{"formula": "amorphous InGaZnO₄ generated with a cooling rate of 3 K/ps", "case": "Ga atom (bonded to 4 O; 3.24 Å from the defect) at an O vacancy (charge +2; the missing O was bonded to 1 In and 2 Ga; nearest metals Ga at 2.2 Å, In at 2.5 Å, Ga at 2.7 Å, Ga at 3.2 Å and In at 3.7 Å)", "xc": "r²SCAN", "remark": "such values missed their lab check; a learned potential made the glass; includes a lasting rearrangement of the glass", "quadrupole coupling C_Q of ⁷¹Ga [MHz]": 30.7, "field-gradient asymmetry η": 0.66}